{"compound": "clean (0001) surface of ruthenium", "system": "S atom (bonded to 3 Ru of the surface) of adsorbed atomic S, coverage = 0.99/nm2", "method": "r2SCAN+rVV10", "bond length S-Ru (to the surface) [Å]": 2.30, "height above the adsorbate-free surface's top heavy atom [Å]": 1.7}